At the HISS level, a Si dangling bond (backed by three Si, a centre of the Pb family) near the interface of SiO2/Si0.75Ge0.25(110) strained to Si (0.9 Å into the Si0.75Ge0.25 from interface 1, total charge 0, reaction: Si-H → bare Si + H on a nearby anion) (remark: one path at one site in one model; the same calculation in HSE06 missed its lab check) shows an Ea,fwd of 2.30 eV, a reverse activation energy of 0.06 eV and a reaction energy of 2.24 eV. According to HISS, a Si dangling bond (backed by three C) near the interface of SiO2 on the polar faces of 4H-SiC (model 3) (0.6 Å into the 4H-SiC from interface 1, the Si face, (0001), of 4H-SiC against SiO2, total charge 0, reaction: Si• + NH3 → Si-NH2 + H) (remark: one path at one site in one model; the dangling bond's spin starts on another atom; the bonds that change differ from those named; the released atom ends up bonded, not free; not checked against measurements) has an Ea,fwd of 0.81 eV, a reverse activation energy of 2.04 eV and a reaction energy of -1.23 eV.